DFT results

Task: estimate the DFT (PBEsol) result for BaTa2O6 (barium metatantalate) in P4/mmm (remark: without LO-TO splitting).
Answer: top zone-centre optical mode 878 cm^-1